Computed values

crystal  symmetry  case  functional  remark  result
amorphous TiO2 with 4.1 OH per nm²  -  tricarbonyl(trimethylenemethane)ruthenium adsorbed on a full inhibitor layer of trimethoxy(propyl)silane (bound by Si(nPr)(OMe)3 + H* → SiC5H13O2* + CH4O; 2.0 per nm²), less one molecule per cell,, 1.46 nm² cell  transition-state theory on r²SCAN+rVV10  not checked against measurements; one patch of a glass that a learned potential made; with estimated vibrations  activation energy for molecular desorption from the Arrhenius equation at 250 °C 0.70 eV; log10(A_des / s⁻¹) for molecular desorption at 250 °C 17.6; log10 of the first-order rate constant for molecular desorption in s⁻¹ at 150 °C 9.2; log10 of the first-order rate constant for molecular desorption in s⁻¹ at 250 °C 10.8; log10 of the first-order rate constant for molecular desorption in s⁻¹ at 350 °C 11.9
monoclinic ZrO₂  -  carbon on the oxygen site, charge +2, spin 1, on the O site with 3 Zr at a mean 2.09 Å, about C1 symmetry, nucleus: Zr with 6 O at 2.03 to 2.19 Å and 1 C at 2.40 Å, 2.4 Å from the atom with the most spin  HSE06 hybrid DFT  this charge is never the stable one; the ground state is unsure; the isotropic part is numerically unsure by about 3 MHz; the isotropic part lacks core polarization  ⁹¹Zr principal hyperfine coupling constant of smallest magnitude -3.20 MHz; intermediate-magnitude principal value of the ⁹¹Zr hyperfine tensor 12.6 MHz; ⁹¹Zr principal hyperfine coupling constant of largest magnitude 13.8 MHz
the gas-phase reaction GeFCl3 → GeCl3 + F  -  -  PBE0-D3(BJ)  -  BDE at 298 K 478.9 kJ/mol; ΔrS(298 K, 1 bar) 146 J/(mol K)
glassy InGaZnO₄  -  O atom (neighbours Ga at 1.89 Å (which has 4 O), Zn at 2.00 Å (4 O), Zn at 2.12 Å (4 O), Zn at 2.13 Å (4 O); 2.41 Å from the defect) at an O vacancy (charge 0; the missing O was bonded to 1 In and 3 Zn; nearest metals In at 1.5 Å, Zn at 2.0 Å, Zn at 2.1 Å, Zn at 2.2 Å and Ga at 3.9 Å)  LAK ΔSCF on r²SCAN geometries  not checked against measurements; a learned potential made the glass  oxygen 1s core-level binding energy minus its mean value in the film without defects 0.57 eV
reaction CHCHCH* + O* → CHCHC* + OH* on the Rh(211) surface  -  -  optB88-vdW//rev-vdW-DF2  not checked against measurements  energy of reaction with all species adsorbed separately -0.60 eV
amorphous In-Ga-Zn oxide (In:Ga:Zn = 1:3:2)  -  O atom (bonded to 1 In, 1 Ga and 2 Zn; 3.50 Å from the defect) at an O vacancy holding one H (charge -1; as H on metal; the missing O was bonded to 1 Ga and 3 Zn; nearest metals Ga at 1.6 Å, Zn at 1.6 Å, Ga at 2.0 Å, Ga at 3.2 Å and Ga at 3.3 Å)  HSE06 on r²SCAN geometries  such values missed their lab check; a learned potential made the glass; it may ionize in a larger cell; metals trap two of the electrons, and in HSE06 such forms are almost never as stable as charge +1  ¹⁷O QCC (C_Q) -1.36 MHz
monoclinic Ga₂O₃  -  gallium vacancy paired with silicon on the gallium site, charge -1, spin 1/2, on the Ga site with 4 O at a mean 1.84 Å and the Ga site with 4 O at a mean 1.84 Å, about Cs symmetry, nucleus: Si with 6 O at 1.74 to 1.86 Å, part of the defect, 3.82 Å from the atom with the most spin  r²SCAN on HSE06 geometries  this charge is never the stable one; the isotropic part lacks core polarization  ²⁹Si a_iso 2.36 MHz; anisotropic HF interaction constant b for ²⁹Si (defined by A∥ = a + 2b) -0.28 MHz
clean Mo(110)  -  Cl atom (bonded to H, and to Mo of the surface) of intact adsorbed HCl, coverage 0.89 per nm²  r²SCAN+rVV10  at best metastable, as a reacted form is lower  interatomic distance between bonded Cl and H atoms 1.29 Å; Cl(adsorbate)-Mo(surface) bond distance 2.67 Å; z − z(top heavy atom of the adsorbate-free surface) 2.7 Å
amorphous SiO₂ surface with an OH density of 4.1 nm⁻²  -  reaction [C5H13O2Si]* + Ru(tmm)(CO)3 → [C5H13O2Si]Ru(tmm)(CO)2* + CO (Ru(tmm)(CO)3 = tricarbonyl(trimethylenemethane)ruthenium) at a full inhibitor layer of trimethoxy(propyl)silane (bound by Si(nPr)(OMe)3 + H* → SiC5H13O2* + CH4O; 2.8 per nm²), less one molecule per cell,, 1.45 nm² cell, gas at 10 Pa  transition-state theory on HSE06-D3(BJ)//r²SCAN+rVV10  not checked against measurements; an unconfirmed saddle; one patch of a glass that a learned potential made; the slab has a lower form; with estimated vibrations  log10(net TOF / s⁻¹) at 150 °C, without competing reactions -18.0; log10(net TOF / s⁻¹) at 250 °C, without competing reactions -14.9; log10(net TOF / s⁻¹) at 350 °C, without competing reactions -12.7
β-Si₃N₄  -  carbon on the nitrogen site paired with boron on the silicon site, charge -1, spin 1/2, on the N site with 3 Si at a mean 1.73 Å, about Cs symmetry, nucleus: N with 3 Si at 1.73 to 1.75 Å, 2.95 Å from the atom with the most spin, mean of 2 alike  r²SCAN on HSE06 geometries  in a test radical the isotropic part was over 25% off the all-electron value  ¹⁴N Fermi contact hyperfine constant 3.21 MHz; b(¹⁴N) in A∥ = a + 2b 0.78 MHz
TaNI* → TaI* + N* on ε-TaN(10-11) (N-terminated)  -  -  rev-vdW-DF2  this method missed its lab check; the saddle has no imaginary mode on a rigid slab  activation energy from the adsorbed reactant 1.38 eV
clean Co(0001)  -  ordered monolayer of the sulfonic acid C12H26O3S (R-SO3H → RSO3* + ½ H2, R = dodecyl), 3.17 molecules per nm², 1 per cell  rev-vdW-DF2  not checked against measurements; uncertain by about 0.2 μB  adsorbate-induced shift in the spin moment of the FM slab 0.1 μB per molecule
amorphous Al₂O₃ surface with an OH density of 7.2 nm⁻²  -  MoOCl4 adsorbed on a full inhibitor layer of acetylacetone (enol) (bound by Hacac + OH* → C5H7O2* + H2O; 3.6 per nm²), less one molecule per cell,, 1.11 nm² cell, gas at 10 Pa  transition-state theory on HSE06-D3(BJ)//r²SCAN+rVV10  not checked against measurements; a better pose may have been missed; its electronic state is in doubt; one patch of a glass that a learned potential made; the slab has a lower form; with estimated vibrations  log10(equilibrium coverage) of the molecularly adsorbed species at 400 °C, as a fraction of sites and with reactions neglected -8.2
an adatom of Cl on free-standing monolayer PdSe2 (pentagonal)  -  -  r²SCAN+rVV10+SOC  such values missed their lab check  donor level (+/0) above E_v -0.23 eV; donor level (+/0) below E_c 1.84 eV; CTL (+1/0) w.r.t. vacuum -5.84 eV; acceptor level (0/-) above E_v 1.07 eV; acceptor level (0/-) below E_c 0.53 eV; CTL (0/-1) w.r.t. vacuum -4.53 eV
half-Heusler MgNiBi  F-43m  -  r²SCAN + Boltzmann transport with electron-phonon scattering  this method missed its lab check  resistivity due to electron-phonon scattering at 295 K 9.95 micro-ohm cm; electron mean free path at 295 K, ρλ/ρ_ph 11.3 nm
Zr₂Al₂O₇ with an amorphous structure  -  reaction Al-O + NH3 → Al-NH2 + H-O of one molecule with one Al-O bond, at one 1.96 Å bond picked as typical, with the attacked Al bonded to 5 O, and the leaving O to 1 Al and 2 Zr at angles of 102° and 139° to the bond  rev-vdW-DF2 on r²SCAN+rVV10 geometries  barely checked against measurements; a learned potential made the glass; other bonds change too; probably about 0.2 eV too low, to judge by coupled cluster on molecules; the search is unsure in glasses with a metal; the attacked bond doesn't fully break  ΔE‡ (relative to the separated gas molecule and glass) 2.61 eV; E_TS − E(lowest state of the molecule beside the bond) 1.29 eV
the aqueous cleavage of the Si-O bond of Si(OH)-O at a corner of the prism Si6O9, on the edge between its two triangles, whose other corners bear H (a cluster model of SiO2) by HF with H3O⁺  -  3 further explicit waters, etchant at 1 mol/L, its parts already together, a second alternative to the lowest path found, associative path  ωB97M-V/C-PCM//B3LYP-D4  this method missed its lab check  Δ‡G at 25 °C (greatest increase from the reactants or any preceding local minimum) 81.1 kJ/mol
hexagonal La₂O₃  P-3m1, no. 164  Siᵢ migration, path: the lowest for long-range travel within one plane, charge 0  GGA-PBEsol  not checked against measurements  migration energy barrier 1.21 eV
the reaction SiFN(CH3)2* → SiN(CH3)2* + F* on Co/Si-terminated CoSi(100)  -  -  r²SCAN+rVV10//rev-vdW-DF2  not checked against measurements; the slab's lower magnetic state isn't used  energy of reaction with all species adsorbed separately 0.79 eV
amorphous indium zinc oxide with an atomic In:Zn ratio of 1:2  -  O atom (neighbours Zn at 1.91 Å (which has 4 O), Zn at 1.98 Å (5 O), In at 2.07 Å (6 O), Zn at 2.12 Å (5 O)), defect-free, quenched sample 2  LAK ΔSCF on r²SCAN geometries  not checked against measurements; a learned potential made the glass  oxygen 1s core-level binding energy minus its mean value in the film without defects -0.24 eV
insertion HfCl₄(g) + SiF₂(g) → Hf(SiClF₂)Cl₃(g)  -  -  r²SCAN-D4//ωB97X-D3(BJ)  the same calculation in ωB97M-V missed its lab check on activation energies; DFT didn't confirm the whole path  singlet TS enthalpy at 298 K with respect to the isolated reactants (step 1 of 2) -37.6 kJ/mol
non-crystalline In–Ga–Zn oxide with [In]:[Ga]:[Zn] = 1:2:1  -  O atom (bonded to 1 In and 2 Ga; to 1 In and 3 Ga without the defect; 2.55 Å from the defect) at interstitial H (charge -1; as H on metal; nearest metals Zn at 1.6 Å, Ga at 1.8 Å, In at 3.1 Å, Ga at 3.2 Å and Ga at 3.2 Å)  LAK on r²SCAN geometries  such values missed their lab check; a learned potential made the glass; usually not the lowest form at this charge  ¹⁷O QCC (C_Q) 4.16 MHz
gas-phase dissociative ionization e⁻ + SiMeF2 → SiF2 + CH3⁺ + 2 e⁻  -  -  ωB97M-V//ωB97X-D3(BJ)  not checked against measurements  thermodynamic threshold energy at 0 K 11.37 eV
layer of adsorbed N atoms on Mo/Si-terminated tetragonal MoSi₂(110)  -  1.25 nm² cell  optB88-vdW//rev-vdW-DF2  not checked against measurements  integral formation energy per adsorbate at 0.8 nm⁻², referred to gaseous N₂ -1.38 eV; integral formation energy per adsorbate at 2.4 nm⁻², referred to gaseous N₂ -1.28 eV